Computed values

Q: What does DFT (r2SCAN) give for Ca1 Ga4 Rh2 Ru1 (R-3m)?
A: The mean interband ε2 from 800 to 2500 nm is 25.

Q: What does DFT (r2SCAN) give for CaNiPdP2 (I-4m2)?
A: The mean interband ε2 from 800 to 2500 nm is 15.